DFT results

Q: What does r2SCAN+rVV10 give for Y₂CaTe₄ in P2/m?
A: The phonon thermal conductivity κph in the direction where it is highest, from the Boltzmann equation with r2SCAN at 300 K is 4.71 W/m·K.

Q: What does r²SCAN give for the (0001) face of WLa₆O₁₂ in R3̄?
A: The ionization potential is 5.5 eV.

Task: estimate the r²SCAN result for Er5Ni3Al3Ge4 in Pmmn.
Answer: E_form -0.9 eV per atom

Q: What does revTPSS give for CuCo₄Ti₃ in R3̄m (remark: the magnetic order is undecided)?
A: The magnetization M is 0.0 μ_B/atom.

Task: estimate the isotropic Eliashberg theory in PBEsol result for Al₄SmBa in F4̄3m.
Answer: isotropic Migdal–Eliashberg critical temperature 1.0 K

Task: estimate the r2SCAN+rVV10 result for Zn₂Cd₃TeSe₄ in C2.
Answer: E_form -0.7 eV per atom

Q: What does r²SCAN give for the (102) face of ordered Mg₀.₂₅Cd₀.₇₅Se in I4̄2m?
A: The ionization potential is 6.1 eV.

Task: estimate the Meep, on r2SCAN+rVV10 result for Ta2TeSe2 in P21/m.
Answer: extinction ratio of the wire-grid polarizer at 365 nm 29.1 dB and transmittance of the wire-grid polarizer at 365 nm 65 %